DFT results

TiSiO4 in Fmmm was studied in PBE+U, where its directional harmonic mean hole mass ⟨1/m$_h$*⟩⁻¹ equals 1.528 m0.